First-principles data

bare W(110) versus amorphous Si3N4 with 4.3 NH2 and 4.3 NH per nm², initial uptake of Mo(CO)6 after the inhibitor butyl(dimethylamino)dimethylsilane (100 Pa; a full layer wherever it stays), precursor at 10 Pa / transition-state theory on r2SCAN+rVV10 (no better than guessing on published processes) (remark: this method missed its lab check on sticking probabilities; first steps on ideal surfaces, not a film's selectivity; one patch of a glass that a learned potential made; the slab has a lower form; this approach missed its lab check on selectivity; uptake on W(110) is rough) / log10 uptake rate on W(110) minus log10 uptake rate on Si3N4 at 150 °C: -7.1 / log10 uptake rate on W(110) minus log10 uptake rate on Si3N4 at 250 °C: -6.1 / log10 uptake rate on W(110) minus log10 uptake rate on Si3N4 at 350 °C: -5.4